{"formula": "LiScRhSb", "sg": "F-43m, no. 216", "xc": "GGA-PBEsol", "cell volume per atom [Å³/atom]": 16.1}